Calculated properties

beta-GaS (P63/mmc), holes / PBEsol on HSE06 bands / total DOS mass m<sub>d</sub>* at T = 300 K 1.1 m₀ / effective density of states (300 K) 3.1 ×10¹⁹ per cm³ / modeled Seebeck coefficient at a carrier concentration of 1 × 10¹⁸ cm⁻³ and 300 K 450 uV/K / modelled peak thermoelectric power factor at 300 K 7.2 μW/(cm K²) / high-frequency dielectric constant 5.90 / ε<sub>s</sub> 8.2